{"compound": "ZrTiPdIn", "space_group": "P4mm", "system": "(110) surface, 10.6 Å film", "method": "rev-vdW-DF2", "computed band gap [eV]": 0.00}
{"compound": "HfNbTi3C5 (hafnium niobium titanium carbide)", "space_group": "I4mm", "system": "(110) surface, d_slab = 8.8 Å", "method": "HSE12s", "computed band gap [eV]": 0.00}
{"compound": "RhPd3Au5 intermetallic", "space_group": "Imm2", "method": "MS-PBEl", "computed band gap [eV]": 0.00}
{"compound": "CaPtSi (calcium platinum silicide)", "space_group": "Pnma", "system": "(010) surface, d_slab = 6.5 Å", "method": "r2SCAN+SOC", "computed band gap [eV]": 0.00}
{"compound": "LaNi2Zn5 intermetallic", "system": "(010) film, thickness ≈ 7 Å, indices referred to the ordered cell, Cd substituted for the outermost Zn", "method": "HSE06", "computed band gap [eV]": 0.00}
{"compound": "PdGeS3", "space_group": "Cmc21", "system": "sheet, 1 layer", "method": "HSE06", "computed band gap [eV]": 1.90}
{"compound": "Mg6In8Ga", "space_group": "R-3", "system": "(0001) surface, 12.2 Å film", "method": "HSE12", "computed band gap [eV]": 0.00}
{"compound": "Sr3ZnIn intermetallic", "space_group": "Cmcm", "system": "(001) surface, d_slab = 8.5 Å", "method": "HSE06", "computed band gap [eV]": 0.00}
{"compound": "Sc2N (scandium nitride)", "space_group": "P6_3mc", "system": "(11-20) surface, d_slab = 4.8 Å", "method": "GGA-PBEsol", "computed band gap [eV]": 0.00}
{"compound": "Ni2RhAl4", "space_group": "I4/mmm", "method": "HSE06", "computed band gap [eV]": 0.00}
{"compound": "Pb2O3 (lead oxide)", "space_group": "Pnma", "system": "(001) surface, d_slab = 8.8 Å", "method": "HSE06", "computed band gap [eV]": 1.85}
{"compound": "Al1 As3 In4 P2 (010)", "space_group": "Cm", "system": "d_slab = 8.4 Å", "method": "r²SCAN", "computed band gap [eV]": 1.55}
{"compound": "RbSb (rubidium antimonide)", "space_group": "P2_12_12_1", "method": "optB86b-vdW", "computed band gap [eV]": 0.57, "experiment": "band gap 0.88 eV"}
{"compound": "LaAu2ZnGa2 intermetallic", "space_group": "P-3m1", "system": "(11-20) surface, d_slab = 6.6 Å", "method": "HSEsol", "computed band gap [eV]": 0.00}
{"compound": "Ru2AuAl3", "space_group": "P4/mmm", "method": "HSE06", "computed band gap [eV]": 0.00}
{"compound": "CaNiIn2 intermetallic", "space_group": "Cmcm", "method": "GGA-PBEsol", "computed band gap [eV]": 0.00}